AsCs<sub>4</sub>I (R-3m), P2/m ordering, 50% unlike pairs
functional: DFT (PBEsol)
calculated band gap: 0.00 eV

Cu<sub>2</sub>In<sub>3</sub>O<sub>6</sub>Ti (C2/m)
functional: MACE-MPA-0 (machine-learned potential)
volume: 14.7 Å³/atom